Calculated properties

ordered Ba₀.₅Sr₀.₂₅Ca₀.₂₅Te (P2/m), Br_Te (next to 3 Ba, 2 Ca and 1 Sr), substituted fraction x = 1/16 | DFT-PBEsol | substitution energy E_sub: -0.29 eV
ordered Sc₀.₂₅In₀.₂₅Ga₀.₅N (C2/m), Cd_Ga, substituted fraction x = 1/8 | MACE-MPA-0+D3(BJ) (machine-learned potential) | substitution energy E_sub: 1.75 eV
HfV₆Ge₆ (P6/mmm), Mo_V, substituted fraction x = 1/18 | MACE-MPA-0 (machine-learned potential) | substitution energy E_sub: 0.60 eV
Ba₂Zn₆Sn₃ (P31m), La_Ba, substituted fraction x = 1/6 | optB86b-vdW (remark: doubtful: it includes the strain energy of another functional's geometry) | substitution energy E_sub: -0.21 eV
ordered BaIn₂.₅Al₁.₅ (C222), Sn_Al (5-fold site), substituted fraction x = 1/9 | DFT-r2SCAN | substitution energy E_sub: -0.11 eV
SrZn₂P₂ (P3̄m1), Al_Zn, substituted fraction x = 1/12 | DFT-r2SCAN | substitution energy E_sub: 0.34 eV
Y₄CNSe₂ (P2/m), B_N, substituted fraction x = 1/4 | DFT-r2SCAN | substitution energy E_sub: 2.92 eV
SeS (P2₁2₁2₁), As_S (site 2 of 2), substituted fraction x = 1/16 | MACE-MPA-0 (machine-learned potential) (remark: doubtful: it includes the strain energy of another functional's geometry) | substitution energy E_sub: 0.18 eV
Ca₄NAsTe (Cmcm), S_As, substituted fraction x = 1/4 | DFT-HSE06 | substitution energy E_sub: -0.08 eV
ordered Hf₀.₅Ti₀.₅S₂, Nb_Hf in a sheet, substituted fraction x = 1/6 | DFT-r2SCAN (remark: doubtful) | substitution energy E_sub: 2.07 eV
Nb₇Au (P4/mmm), Ta_Nb (site 3 of 3), substituted fraction x = 1/28 | PET-MAD-S 1.6 (machine-learned potential) | substitution energy E_sub: -0.01 eV
HfTiGe (P31m), Ta_Hf, substituted fraction x = 1/9 | DFT-HSE06 (remark: doubtful: it includes the strain energy of another functional's geometry) | substitution energy E_sub: 0.43 eV
β-HgS, Ge_Hg, substituted fraction x = 1/16 | DFT (LDA) (remark: doubtful: it includes the strain energy of another functional's geometry) | substitution energy E_sub: 0.54 eV
Ti₃MoC₃N (R3m), B_C (site 1 of 3), substituted fraction x = 1/12 | DFT-HSE06 | substitution energy E_sub: 0.05 eV
Sr2Pt4Zn3Ga (C222), Co substituting for Pt (site 1 of 3), 1 in 12 | DFT-HSE06 | substitution energy E_sub: 2.80 eV
Ag₃PSe₄ (Pmn2₁), Ni_P, substituted fraction x = 1/4 | r²SCAN+rVV10 | substitution energy E_sub: 1.13 eV
ZrNiGa (P6̄2m), Nb_Zr, substituted fraction x = 1/9 | N12 (remark: doubtful: it includes the strain energy of another functional's geometry) | substitution energy E_sub: 0.94 eV
Ca3Sn2O7 (Cmc21), S substituting for O (next to 2 Ca and 2 Sn), 1 in 14 | SCAN+rVV10 (remark: doubtful: it includes the strain energy of another functional's geometry) | substitution energy E_sub: 3.46 eV
SrMnF₆ (R3̄m), Cl_F, substituted fraction x = 1/24 | AM05 (remark: doubtful: it includes the strain energy of another functional's geometry) | substitution energy E_sub: 2.56 eV
Sn5Ge5Si2 (P3m1), P substituting for Ge (site 1 of 5), 1 in 15 | mBEEF (remark: doubtful: it includes the strain energy of another functional's geometry) | substitution energy E_sub: 0.36 eV
GaNbO₄ (C2/m), Se_O (site 1 of 4), substituted fraction x = 1/24 | DFT-r2SCAN | substitution energy E_sub: 5.14 eV
ordered HgS₀.₁₂₅Te₀.₈₇₅ (Fmm2), Ag_Hg (site 2 of 4), substituted fraction x = 1/16 | DFT-PBEsol | substitution energy E_sub: 0.44 eV
Ta₂Si (I4/mcm), Lu_Ta, substituted fraction x = 1/16 | DFT-HSE06 | substitution energy E_sub: 0.91 eV
ordered Hf₀.₅Ti₀.₅NiCuIn (P4̄m2), Tl_In (site 1 of 2), substituted fraction x = 1/8 | DFT-HSE06 | substitution energy E_sub: 0.80 eV